Computed values

Compound & Space group & Case & Theory & Remark & Result \\
\hline
Al4PN3 & Pm-3m & - & TM & doubtful: the cell and its end members may not have kept one structure & mixing enthalpy with respect to Fm-3m AlN and Fm-3m AlP 554.7 meV/atom \\
intermetallic V4MoAl & P4/mmm & at 6 gigapascals & PBEsol+SOC & - & calculated band-gap energy 0.0 eV \\